DFT results

## Tl<sub>8</sub>ZrTi<sub>7</sub>W<sub>8</sub>O<sub>40</sub>F<sub>8</sub> (100) surface [No. 8]
r²SCAN results
remark: perhaps lowered by a distortion
specific surface energy: 0.77 J/m2

## yttrium zirconium nitride (YZr<sub>4</sub>N<sub>5</sub>) [No. 71], (105) surface
r²SCAN results
specific surface energy: 1.48 J/m2

## NaBiO2 [C2/c]
r²SCAN results
bulk modulus K: 48 GPa

## MgGaO(BO<sub>3</sub>) [No. 62], (001) surface
r²SCAN results
specific surface energy: 1.14 J/m2